DFT results

germanium selenide (space group C2/m, #12); r2SCAN with independent particles and HSE06's gap, at long wavelengths; static birefringence Δn (IPA) 0.165; static refractive index in the independent-particle approximation 2.96; vs experimental value: GeSe (Pnma): refractive index = 4.25 (at 589 nm)
LiBeAlV2O8 (space group P3, #143), temperature: 300; Boltzmann equation in PET-MAD, on a structure that the potential relaxed and DFT didn't; relative coherence contribution to the lattice thermal conductivity at 300 K (BTE, machine-learned potential) 3.49 %; 4ph share of the total scattering rate of heat-carrying phonons at 300 K (phonon BTE with an ML potential) 4.9 %; thermal-conductivity-weighted median phonon mean free path at 300 K from the BTE with a machine-learning interatomic potential 38.6 nm; MLIP lattice thermal conductivity in the a direction at 300 K from the phonon BTE 9.80 W/mK; κ_ph,b (300 K, MLIP + BTE) 9.80 W/mK; MLIP-based BTE lattice thermal conductivity along c at 300 K 8.18 W/mK
Ho3Zr2Al4 (space group P63/mcm); GGA-PBEsol; mean atomic volume 21.8 Å3/atom
NaV2Te4 (space group C2/m); GGA-PBEsol; bulk elastic modulus 35 GPa
K4Pd2TeSe2S (space group Pmm2, #25); vdW-DF3-opt2; calculated bandgap 0.66 eV
TiSnCl6 (titanium tin chloride) (space group R-3, #148), (20-25) surface plane; r2SCAN+rVV10; E_surf 0.23 J m⁻²
Ru2Ir2BeSi2 (space group Pnma); GGA-PBEsol; shear modulus μ 135 GPa; E 349 GPa
Na3Se4 (sodium selenide) (space group C2, #5); r2SCAN+rVV10; shear modulus μ 12 GPa; E 30 GPa
CdGaSb3 (cadmium gallium antimonide) (space group Pna2_1, #33); r2SCANh; net spin moment 0.00 μB per atom
MnFeAl4N6 (manganese iron aluminum nitride) (space group R3m, #160); GGA-PBEsol; bulk elastic modulus 207 GPa
Th2SiH2S (space group P-6m2, #187); r2SCAN meta-GGA; net spin moment 0.00 μB per atom
molybdenum trioxide (space group P2_12_12_1, #19); HSE06, of the electrons alone, at long wavelengths; n_max − n_min 0.250; refractive index 2.217; vs experimental value: MoO3 (Pnma): refractive index = 2.3